At the rev-vdW-DF2 level, the band of the Si-O stretch of OH bonded to Si (mixed with the bend of OH bonded to Si; motion of the slab's own bonds; the lower in wavenumber of 2 such; 3 modes per cell) at the reacting site before the step Sn-O-H* + HfCl4 → Sn-O-HfCl3* + HCl (earlier: SnCl4 binds at O-H and loses Cl as HCl, then H2O replaces the grafted group's Cl with OH, releasing HCl (three times)) on SiO2(101) (α-cristobalite, 4.9 single silanols/nm²) (1.6 nm² cell) (remark: such values missed their lab check in r2SCAN+rVV10) shows an intensity-weighted mean harmonic frequency of 889 cm^-1.